First-principles data

r2SCAN run on Pd3CuAu [C2/c] finished: ΔHf = -0.1 eV per atom
r²SCAN+rVV10 run on Rb₂PuTe₃ [C2/m, monoclinic] finished: ΔHf = -1.3 eV per atom
r2SCAN run on Sc₂Pt₂Ga₃Ge [Cm, monoclinic] finished: ΔHf = -0.9 eV per atom
r²SCAN+rVV10 run on C₁₆H₁₄O₂ [P2₁2₁2, orthorhombic] finished: ΔHf = -0.1 eV per atom